Computed values

formula & symmetry & method & result \\
\hline
Cs2TeI6 & Fm-3m & r2SCAN+rVV10 shifted to the HSE06 gap & refractive index at long wavelengths 2.52; electronic permittivity 6.35; refractive index at 589 nm 3.45; onset of direct absorption at 1 per μm 2.13 eV; theoretical onset above band gap 0.36 eV; onset of direct absorption at 10 per μm 2.20 eV \\
orthorhombic AgCrSe$_{4}$Ti & Ima2 & r2SCAN shifted to the HSE06 gap & refractive index at long wavelengths 3.96; electronic permittivity 15.7; refractive index at 589 nm 3.38; birefringence at long wavelengths 0.253; birefringence at 589 nm 0.451; onset of direct absorption at 1 per μm 0.58 eV \\
tetragonal CdCsH$_{5}$K$_{2}$ & I4/mcm & r2SCAN shifted to the HSE06 gap & refractive index at long wavelengths 1.72; electronic permittivity 2.96; refractive index at 589 nm 1.77; birefringence at long wavelengths 0.029; birefringence at 589 nm 0.032; Abbe number 21 \\
orthorhombic F$_{5}$GaPd & Immm & r2SCAN shifted to the HSE06 gap & refractive index at long wavelengths 1.57; electronic permittivity 2.47; refractive index at 589 nm 1.60; birefringence at long wavelengths 0.113; birefringence at 589 nm 0.139; Abbe number 28 \\
triclinic Au$_{2}$Cl$_{2}$S & P$\bar{1}$ & r2SCAN+rVV10 shifted to the HSE06 gap & refractive index at long wavelengths 3.76; electronic permittivity 14.1; birefringence at long wavelengths 2.532; birefringence at 589 nm 1.207; onset of direct absorption at 1 per μm 1.21 eV; theoretical onset above band gap 0.72 eV \\
orthorhombic Ba$_{3}$S$_{2}$Se$_{5}$Th & Imm2 & r2SCAN+rVV10 shifted to the HSE06 gap & refractive index at long wavelengths 2.37; electronic permittivity 5.60; refractive index at 589 nm 2.52; birefringence at long wavelengths 0.103; birefringence at 589 nm 0.109; onset of direct absorption at 1 per μm 2.74 eV \\
orthorhombic B$_{2}$BaS$_{4}$ & Cccm & r2SCAN shifted to the HSE06 gap & refractive index at long wavelengths 2.13; electronic permittivity 4.53; refractive index at 589 nm 2.19; birefringence at long wavelengths 0.102; birefringence at 589 nm 0.113; Abbe number 26 \\
orthorhombic CuC$_{2}$O$_{4}$·3H$_{2}$O & Pcca & r2SCAN+rVV10 shifted to the HSE06 gap & refractive index at long wavelengths 1.56; electronic permittivity 2.43; refractive index at 589 nm 1.58; birefringence at long wavelengths 0.194; birefringence at 589 nm 0.224; Abbe number 32 \\